DFT results

a-InGaZnO4 cooled at a rate of 3 × 10¹² K/s, O atom (bonded to 1 In, 1 Ga and 1 Zn; 2.93 Å from the defect) at interstitial H (charge +1; as a hydroxyl; nearest metals Ga at 2.5 Å, Ga at 2.5 Å, In at 2.7 Å, In at 2.7 Å and In at 3.0 Å) | r2SCAN (remark: such values missed their lab check; a learned potential made the glass) | ¹⁷O QCC (C_Q): 5.19 MHz | quadrupolar asymmetry: 0.17